DFT results

compound, symmetry, case, functional, remark, result
TiNa8Sb4, "Fd-3m, No. 227", H interstitial, "the study of a defect (r²SCAN, against HSE06's band edges)", -, ΔE_f of the defect at midgap under optimal growth conditions for its formation 1.14 eV
HgAg2SiTe3Se, "Cm, No. 8", -, r²SCAN+rVV10, -, net spin moment 0.0 μB/atom
SbI3Br2Cl6, "P-1, No. 2", -, "an optimally tuned hybrid (PBE-based, with a spin-orbit correction)", -, calculated difference between the minimum direct gap and the fundamental gap with the optimally tuned hybrid functional 0.02 eV
KS9, C2, -, PBEsol, -, ρ 1.79 g cm⁻³; E_compound − E_competing phases 23 meV per atom
Ge2Se3S, C2, -, r²SCAN+rVV10, -, ΔH_f -0.3 eV per atom
Nb4CoS9, "Cm, No. 8", -, r²SCAN+rVV10, -, ΔH_f -1.0 eV per atom
AlLaN2, "P4/nmm, No. 129", -, HSE06, or more, largest eigenvalue of the HSE06 hole effective mass tensor 50 mₑ
Mg2Li2Si3Te3Se6, "P1, No. 1", -, r2SCAN, -, ΔH_f -0.8 eV per atom
RuTiO4, "Cmmm, No. 65", -, r2SCAN, -, elongation of the Wulff shape 1.39; flatness of the crystal's equilibrium form 1.27; area fraction of the dominant facet family in the Wulff shape 34 %; average surface energy of the equilibrium crystal shape 1.21 J m-2; energy of formation for a particle 5 nanometres in size -2.088 eV per atom
GaFe5B2, "I4/mcm, No. 140", -, r2SCAN, -, ΔH_f -0.2 eV per atom
Ga3InZn14O20, "P2_1/m, No. 11", -, r2SCAN, -, bulk modulus 156 GPa
Ga2Te3, "C222_1, No. 20", Si-on-Ga substitution, a hydrogen-like model (on r²SCAN+rVV10's band mass), a hydrogen-like estimate, "Si donor ionization energy 0.03 eV; deepest defect transition level, from the nearer of the VBM and CBM 0.03 eV"
Ti6BaO12, "I4/m, No. 87", -, HSE06, -, ρ 4.46 g cm⁻³; E_compound − E_competing phases -7 meV per atom
chalcopyrite FeCuS2(100) slab, -, -, r2SCAN, -, surface energy 0.7 J m-2
Sr8Ti7O24, "P2_1/c, No. 14", -, r²SCAN+U, -, ΔH_f -3.3 eV per atom
TiTl2O3, "Cmc2_1, No. 36", -, HSEsol, -, net spin moment 0.0 μB/atom
Co2CaBaSi2, "Pmma, No. 51", -, r2SCAN, -, ρ 4.26 g cm⁻³; cohesive energy 4.25 eV per atom; N(E_F) 0.571 per eV per atom
PtCo(0001) slab, "R-3m, No. 166", -, r2SCAN, -, work function Φ 5.2 eV
Cd3BO3N, "R3m, No. 160", -, DD-r²SCANH with spin-orbit coupling, -, excess of the smallest direct bandgap over the fundamental bandgap at the DD-r2SCANH level 1.27 eV
MoMn3N4, "I-42m, No. 121", "double counting: following, kelvin: 600", "r²SCAN+DMFT at 600 K, paramagnetic", -, largest long-lived local moment along one axis in paramagnetic DMFT 4.45 μ_B
RuCoP2(10-1) slab, "P2_1/m, No. 11", no spin, r2SCAN, -, work function Φ 5.2 eV
Zr4Hf8CsN16, "R-3m, No. 166", -, r2SCAN, -, ρ 7.49 g cm⁻³; cohesive energy 6.92 eV per atom; N(E_F) 0.228 per eV per atom
KAlSi3CS6, R3m, -, evGW0 from r²SCAN, -, minimum vertical QP gap in eigenvalue-only self-consistent GW with fixed W (evGW0) 3.61 eV
NaKSb2F10, "P1, No. 1", -, "derived from HSE06, and from the study of self-trapping (r²SCAN+rVV10, with the carrier's self-interaction removed), with any spin-orbit correction", -, calculated band gap (including any spin-orbit correction) minus the self-trapped hole level depth 1.00 eV
MoZn4In7Sn4Sb15Br, P1, -, r²SCAN+rVV10, -, ρ 5.74 g cm⁻³; E_compound − E_competing phases 101 meV per atom; cohesive energy 2.84 eV per atom
Sr3Ca2As2Te2, R-3m, -, r²SCAN+rVV10, -, ρ 4.14 g cm⁻³; E_compound − E_competing phases 2 meV per atom; cohesive energy 4.06 eV per atom
Mg5N2Te2, "Pbam, No. 55", -, r²SCAN+rVV10, -, net spin moment 0.0 μB/atom
Sn4Cu9Rb, "R-3m, No. 166", -, r²SCAN+rVV10, -, atomic volume 18 Å3/atom
V3O7, "Pmmn, No. 59", -, r2SCAN, -, net spin moment 0.0 μB/atom
Mg3B2N4, "P2/c, No. 13", Li-on-Mg substitution, "derived from HSE06, and from the study of a defect (r²SCAN, against HSE06's band edges, with one trapped carrier's self-interaction removed)", -, distance from the dopant's acceptor transition level to the nearer of the VBM and CBM 1.64 eV
Ir2KP2F, "I4/mmm, No. 139", -, r2SCAN, -, atomic volume 23 Å3/atom
TiSiS, P4/nmm, -, PBEsol, -, ρ 4.14 g cm⁻³; E_compound − E_competing phases -2 meV per atom; N(E_F) 0.25 per eV per atom